marcasite-type FeSe₂ [Pnnm] / DFT (PBEsol) / bulk modulus: 139 GPa [measured: bulk modulus 121.6 GPa (marcasite type (ferroselite), single crystal, 298 K, second-order Birch-Murnaghan fit to 46 GPa, X-ray diffraction under pressure)]
H-form P₄O₁₀ / optB86b-vdW / formation energy per atom: -1.99 eV/atom [measured: formation enthalpy -3010 kJ/mol (hexagonal, 298 K)]
honeycomb Na₂IrO₃ / revTPSS (remark: without LO-TO splitting) / highest Γ-point phonon frequency: 545 cm-1
rocksalt NaBr / PET-MAD, Reuss's bound at 300 K, on a structure that the potential relaxed and DFT didn't / bulk modulus: 20 GPa [measured: bulk modulus 19.9 GPa (rocksalt, 293 K)]